HSE06 at r2SCAN's lattice predicts that the P_Si–P_Si center in sinoite (disilicon dinitride oxide) (charge 0, C1 symmetry, local vibrational mode: the 2nd highest of 2, mostly of atoms other than the defect's P, in a phonon gap) (remark: its lab check passed, but had no case like this) has a harmonic wavenumber of 876 cm-1.

harmonic transition-state theory on optB88-vdW//rev-vdW-DF2 predicts that the reaction Rh(C2H4)2(acac)* → Rh(CH3C(O)CHC(CH2)O)(C2H4)2* + H* on Rh(211) precovered with 5.6 CH3 per nm² (1.78 nm² cell, acac: acetylacetonate) (remark: the same calculation in rev-vdW-DF2 missed its lab check on clean surfaces' barriers; may be too fast, as any rise to the separated fragments isn't counted) has a log10 of the forward rate constant in s⁻¹ (200 °C) of 5.3, a log10 of the forward rate constant in s⁻¹ (300 °C) of 6.5, a log10 of the forward rate constant in s⁻¹ (400 °C) of 7.4 and a log10 of the reaction probability per collision from the gas (300 °C, if the layer doesn't block it) of -4.7.

harmonic transition-state theory on r2SCAN+rVV10//rev-vdW-DF2 predicts that CH₃OH* → CH₂OH* + H* on Mo(110) precovered with 7.1 CO/nm² (cell cross-section 1.12 nm^2) (remark: the same calculation in rev-vdW-DF2 missed its lab check on clean surfaces' barriers; any barrier to entering the layer is left out) has a log10 of the reaction probability per collision from the gas (300 °C, if the layer doesn't block it) of 0.0.

RPBE//rev-vdW-DF2 predicts that the reaction Ru(CH3CH(CH2)CH3)Cl(CO)3* → RuCl(CO)3* + CH3CH(CH2)CH3* on Al/Ru-terminated RuAl(110) (remark: this method puts whole depositions too far uphill; a ligand is bound by another atom than usual) has a reaction energy (each species adsorbed separately) of -0.03 eV.

rev-vdW-DF2 gives Si2Cl6 adsorbed on Ni/Si-terminated NiSi(111) precovered with 0.6 iPr-dad per nm² (1.54 nm² cell, iPr-dad: 1,4-diisopropyl-1,4-diazabutadiene) (remark: this method missed its lab check on clean surfaces; the clean surface's cell may differ in width) a change in adsorption energy from the clean surface (positive if weaker) of -0.12 eV.

r2SCAN+rVV10//rev-vdW-DF2 predicts that SiH₃Cl(ads) → SiH₂Cl(ads) + H(ads) on MoSi₂(112) (tetragonal, Si termination, I precoverage 5.6 nm⁻²) (cell cross-section 1.24 nm^2) (remark: the same calculation in rev-vdW-DF2 missed its lab check on clean surfaces' barriers; the surface itself rearranges; the layer rearranges into a higher form than its reference, and a lower one may exist; an adsorbed state may be short-lived; the search may have missed a lower arrangement of the layer) has a reverse activation barrier from the separately adsorbed products of 1.22 eV.

PBEsol on HSE06 geometries gives the V_Al–Hᵢ center in θ-aluminium oxide in C2/m (charge -1, spin 1/2, on the Al site with 4 O at a mean 1.77 Å, about Cs symmetry, nucleus: Al with 4 O at 1.73 to 1.79 Å, 3.19 Å from the atom with the most spin) (remark: the sign means little, as η is near 1) a quadrupole coupling eQVzz/h of ²⁷Al of -4.89 MHz.

rev-vdW-DF2 predicts that an ordered monolayer of the phosphonic acid C11H26NO3P (R-PO(OH)2 → RPO3H* + H*, R = 11-aminoundecyl, H* on a surface anion) on unpassivated (101̄0) face of wurtzite ZnO (surface density 3.98 molecules per nm², 2 in each cell) (remark: this kind of calculation missed its lab check; such tilts were far too large; a proton has passed between the heads, so the equation gives their average form) has a mean tilt of the tails from the surface normal of 44.5 degrees.

HSE06 predicts that substitutional La at the Si site near the interface between SiO₂ and the polar faces of 4H-SiC (site bound to 4 C in 4H-SiC, 0.9 Å from interface 2, where its (0001̄) carbon face meets SiO₂) (remark: one site in one model; this method missed its lab check) has an isotropic C-13 hyperfine coupling of the atom with the most spin (charge state 0) of 71.2 MHz.

DD-RSH-CAM predicts that the Ba_Mo defect in 3R-molybdenum(IV) sulfide has a transition level above valence band (0/-1) of 0.29 eV, a transition level below conduction band (0/-1) of 1.04 eV, a transition level above valence band (-1/-2) of 0.92 eV and a transition level below conduction band (-1/-2) of 0.40 eV.

LC-ωPBE-D3(BJ)/SMD//B3LYP-D4 gives Ge(OH)₃–SiH₃ + H2O (aqueous Ge–Si cleavage assisted by H₃PO₄, SiGe cluster model) (extra explicit waters: 3, etchant: 1 M, mechanism: associative, path: alternative to the lowest found) (remark: this method missed its lab check; ωB97M-V's barriers for Ge and SiGe are far above those from measured etch rates) a Gibbs energy barrier at 25 °C (largest rise from the reactants or any minimum reached first) of 186.4 kJ/mol.

DD-PBE0 on HSE06 geometries gives the Os_Ti defect in tetragonal strontium titanium oxide (charge +3, spin 1/2, about C1 symmetry, nucleus: Sr with 12 O at 2.67 to 2.89 Å, 3.45 Å from the atom with the most spin, mean of 2 alike) (remark: some of the distortion may be the host's own; the isotropic part lacks core polarization) an isotropic ⁸⁷Sr hyperfine coupling a of -1.05 MHz and an axial ⁸⁷Sr hyperfine coupling b (A∥ = a + 2b) of -0.23 MHz.

PBEsol on r2SCAN geometries predicts that one impact of a neutral 5 eV F atom on bare Cu(111) (incident along the normal, on a line that passes 0.71 Å from Cu at the top and 1.90 Å from Cu at the top, slab at 0 K) (remark: not checked against measurements; a longer run might end differently; one trajectory, not a mean) has a lasting energy change (of the relaxed slab holding the F and whatever left it, at rest, over the untouched slab and the free projectile) of -4.09 eV.

transition-state theory with Eckart tunneling on ωB97M-V//ωB97X-D3(BJ) gives the metathesis reaction RuHCl₃ + SiH₄ → RuH₂Cl₂ + SiH₃Cl in the gas phase (remark: not checked against measurements; a ground state's spin is unsure; spin-contaminated; needs a change of spin, so may be far slower; a path in another spin may be far faster) a log10 of the rate constant in cm³ molecule⁻¹ s⁻¹ (100 °C, singlet path, high-pressure limit) of -15.8, a log10 of the rate constant in cm³ molecule⁻¹ s⁻¹ (200 °C, singlet path, high-pressure limit) of -15.3, a log10 of the rate constant in cm³ molecule⁻¹ s⁻¹ (300 °C, singlet path, high-pressure limit) of -14.9 and a log10 of the rate constant in cm³ molecule⁻¹ s⁻¹ (400 °C, singlet path, high-pressure limit) of -14.6.

r2SCAN ΔSCF on r2SCAN+rVV10 geometries gives a surface Ga atom (bonded to 3 O, and to O of the adsorbate; level with the adsorbate-free surface's top heavy atom; one of 2 alike) beside reacted H2O2 (split into O2 (on Ga) and 2 × H (on O)) on bare β-Ga2O3(010) (coverage 0.73 per nm²) (remark: its lab check passed, but had no case like this; the surface is metastable, as it has a lower form; its calibration, in a metal, may not carry over; other products may be lower) a core-level Ga 2p3/2 binding energy (from the vacuum level of the adsorbate-free surface, calibrated to one measured line) of 1123.41 eV.

PBEsol ΔSCF on r2SCAN+rVV10 geometries gives an I atom (bonded to Si, and to Ta of the surface; one of 2 alike) of intact adsorbed SiH2I2 on distorted, bare (100) slab of cubic TaN (surface coverage 0.65 nm⁻²) (remark: its lab check passed, but had no case like this; the thin slab distorts; the surface is metastable, as it has a lower form; the slab is probably too thin, so it may be 0.4 eV off; at best metastable, as a reacted form is lower) a core-level I 3d5/2 binding energy (from the Fermi level, calibrated to one measured line) of 620.32 eV.

rev-vdW-DF2 gives an adlayer of Cp on Al-terminated D023-ZrAl3(110) (cell cross-section 1.47 nm^2) a work function (0.7 per nm²) of 4.05 eV, a mean Bader charge per adsorbate (0.7 per nm²) of -0.78 e, a work function (1.4 per nm²) of 3.99 eV, a mean Bader charge per adsorbate (1.4 per nm²) of -0.79 e, a work function (2.0 per nm²) of 4.01 eV and a mean Bader charge per adsorbate (2.0 per nm²) of -0.79 e.

PBEsol predicts that grain-boundary diffusion of S along the (112̄2)[11̄00] symmetric tilt boundary of hcp Ru (remark: the same calculation in r2SCAN missed its lab check) has an energy of the substitutional S above the most stable state of S there of 0.00 eV, an energy of the pair of substitutional S and a vacancy on Ru sites above the most stable state of S there of 1.37 eV and an energy of the S interstitial or interstitialcy above the most stable state of S there of 0.21 eV.

r2SCAN+rVV10 predicts that wurtzite GaN co-doped with Li (16.7% of cation sites) and Ta (16.7% of cation sites) (relaxed lattice parameters and positions (zero stress), one Ga₃₂Li₈Ta₈N₄₈ SQS, no configurational averaging) has an effective coordination number of Ga of 3.8, a mean bond length of Ga of 1.938 Å, an effective coordination number of Li of 3.7, a mean bond length of Li of 2.032 Å, an effective coordination number of Ta of 3.9 and a mean bond length of Ta of 1.949 Å.

HSE06 ΔSCF on r2SCAN+rVV10 geometries gives a surface O atom (bonded to 3 La, and to Zr of the adsorbate; 0.1 Å below the adsorbate-free surface's top heavy atom) beside the adsorbed product of the step O-H* + O-Zr(C5H5)(NMe2)2* → (O)2Zr(C5H5)(NMe2)* + HNMe2 (earlier: ZrCp(NMe2)3 binds at O-H and loses NMe2 as HNMe2) on hydroxylated hexagonal La2O3(0001), with 10.0 OH per nm² (coverage 0.83 per nm²) (remark: its lab check passed, but had no case like this; one of several forms of this termination; the surface is metastable, as it has a lower form; the product may have lower forms; a little less sure, as it converged slowly) a core-level O 1s binding energy (from the vacuum level of the adsorbate-free surface, calibrated to one measured line) of 532.56 eV.

r2SCAN on r2SCAN+rVV10 geometries predicts that the reaction C=C + NH3 → C(NH2)-CH of one molecule with one C=C bond in hydrogen-containing amorphous carbon (36 at.% H, cell formula C₉₆H₅₄) (at one 1.34 Å bond picked as typical, with the attacked C bonded to 1 H and 2 C, and the double bond's other C to 3 C at angles of 117° and 126° to the bond) (remark: not checked against measurements; the glass is a bond-switching model) has an energy of the molecule beside the bond before it reacts (relative to the free gas and the empty glass) of 0.91 eV.

HSE06 predicts that interstitial H near the interface of SiO2 on relaxed Si0.25Ge0.75(001) (8.6 Å into the Si0.25Ge0.75 from interface 1, bonded to 1 Ge + 1 Si at charge +1, bonded to 1 Si at charge -1) (remark: one site in one model; a metastable level; this method missed its lab check; includes rebonding) has a vertical level above valence band of Si0.25Ge0.75 (charge -1 to 0) of -0.21 eV, a relaxation energy after the vertical transition (charge -1 to 0) of 0.25 eV and a mass-weighted displacement ΔQ between the charge states (0/-1) of 7.1 amu^½ Å.

r2SCAN predicts that fcc Ir Σ9 (114)[11̄0] symmetrical tilt grain boundary with Mg impurity (solute swapped for an Ir atom 0.6 Å from the plane of the boundary, one per 1.25 nm² of boundary area) (remark: this method missed its lab check) has a segregation energy from a substitutional site in bulk Ir (negative if bound) of -0.48 eV.

transition-state theory on RPBE//r2SCAN+rVV10 predicts that the reaction WCl5 → WCl4* + Cl* (dissociative adsorption) on bare Au(111) (1.16 nm² cell) (remark: r2SCAN+rVV10 missed its lab check on barriers) has a log10 of the rate of crossing the barrier in s⁻¹ (from the gas at 1 Torr, per free site, 100 °C) of -23.8, a log10 of the rate of crossing the barrier in s⁻¹ (from the gas at 1 Torr, per free site, 200 °C) of -18.8, a log10 of the rate of crossing the barrier in s⁻¹ (from the gas at 1 Torr, per free site, 300 °C) of -15.5 and a log10 of the rate of crossing the barrier in s⁻¹ (from the gas at 1 Torr, per free site, 400 °C) of -13.2.